DFT results

compound	symmetry	case	functional	remark	result
RbTbZnTe3	Cmcm	neutral vacancy on the Zn sublattice (VZn), 36 atoms per supercell, pure elements as reference	PET-OMat-S (machine-learned potential)	not the ground state	formation energy 2.14 eV
CaCu9Cd2	-	(100) surface slab, roughly 8 angstroms thick	DFT (PBEsol)	doubtful	density of states within about 0.2 eV of the Fermi level 0.353 states/eV per atom
Mg3Si2	-	(100) surface slab, approx. thickness 8 Å, Zn instead of the outermost Mg	DFT (PBEsol)	-	mean distance to the nearest neighbour 2.564 Å; height between the outermost atoms 6.891 Å; distance from a replaced site to the nearest atom of the rest of the film 2.473 Å
Heusler MnCo2Si	Fm-3m	In substituting for Co, 6.25% In	DFT (PBEsol)	-	density of states within about 0.4 eV of the Fermi level 0.406 states/eV per atom; spin polarisation near the Fermi level 39.88 %; net spin moment of the cell 40 μB; largest spin moment on one atom 2.978 μB
V5RuSi2	P-4m2	Al dopant on a Si site (Al_Si), 1/8 substitution	DFT (PBEsol)	-	substitution energy 1.26 eV
Ba2CdSe2F2	P-4m2	O dopant on a F site (OF) (site 1 of 2), 1/8 substitution	hybrid DFT (HSE06)	doubtful: it includes the strain energy of another functional's geometry	substitution energy 3.98 eV
HfGe2SiO8	Immm	-	DFT (PBEsol)	-	mean electron effective mass 0.31 m_e
Sc4RuRh2Sn	R-3m	-	DFT (r2SCAN)	-	lattice constant a 4.632 Å; lattice constant c 23.15 Å
HfWSi	Pnma	Co dopant on a Si site (CoSi), 1/8 substitution	DFT (LDA)	-	density of states within about 0.4 eV of the Fermi level 0.485 states/eV per atom
Zr2S3	R-3	neutral vacancy on the Zr sublattice (VZr) (site 1 of 3), 40-atom simulation cell	hybrid DFT (HSE06)	-	density of states within about 0.4 eV of the Fermi level 0.308 states/eV per atom
Ca2HfZrSb4	P2/m	neutral Zr antisite on the Hf site (ZrHf), 32 atoms per supercell, pure elements as reference	DFT (r2SCAN)	-	formation energy -0.35 eV
Ba2Au3Si	Pmm2	Zn dopant on an Au site (ZnAu) (next to 2 Si), 1/12 substitution	hybrid DFT (HSE06)	-	substitution energy 0.60 eV
PbSiGe2	Amm2	-	DFT (PBEsol)	-	density of states within about 0.4 eV of the Fermi level 0.123 states/eV per atom
ScPtAl	Pnma	neutral Sc antisite on the Pt site (ScPt), 24-atom simulation cell	HISS	-	density of states within about 0.4 eV of the Fermi level 0.398 states/eV per atom
La2AgAuSi2	C2/m	-	hybrid DFT (HSE06)	doubtful: the cell and its end members may not have kept one structure	energy of mixing from LaAuSi and LaAgSi in the P63/mmc structure 3.035 meV/atom
Ir2InO6	P-31m	-	DFT (r2SCAN)	doubtful: the cell's symmetry or starting geometry may have kept it from a lower structure	formation energy -1.04 eV/atom